First-principles data

HSE06 on r2SCAN geometries predicts that a Zn atom (bonded to 3 O; 3.20 Å from the defect) at interstitial H (charge +1; as a hydroxyl; nearest metals Ga at 2.4 Å, Zn at 2.5 Å, Zn at 2.7 Å, Zn at 2.7 Å and Zn at 3.2 Å) in a-InGaZnO₄ (low density, 4.75 g/cc) (remark: such values missed their lab check; a learned potential made the glass) has a ⁶⁷Zn quadrupolar coupling constant C_Q of 57.5 MHz.
rev-vdW-DF2//r2SCAN+rVV10 gives an inhibitor layer of (dimethylamino)dimethyl(octyl)silane (bound by SiMe2(nOct)(NMe2) + H* → SiC10H23* + C2H7N) on SiOCH model surface of methylated a-SiO₂ (2.8 Si-CH₃/nm², 1.4 OH/nm²) (supercell area of 1.45 nm²) (remark: r2SCAN+rVV10 missed its lab check on layers' densities and losses; one more molecule would fit; one patch of a glass that a learned potential made; the slab may have a lower form) a stepwise reaction energy per added molecule for a coverage increase from 0 to 0.7 molecules/nm² of -1.21 eV and a stepwise reaction energy per added molecule for a coverage increase from 0.7 to 1.4 molecules/nm² of -0.12 eV.
r2SCAN + Landauer transport predicts that Ag solute at the (10-12)[1-210] STGB in hcp Ru (on Ru sites, solute coverage 5.84 atoms/nm²) (remark: this method missed its lab check on pure metals' clean boundaries; may not be converged) has a RA_doped − RA_clean of 0.318 fΩ m², a specific resistance of 0.863 fΩ m², an average reflection probability R of 60.0 % and an area-normalised Landauer conductance, G/A of 0.6959 ×10¹⁵ S/m².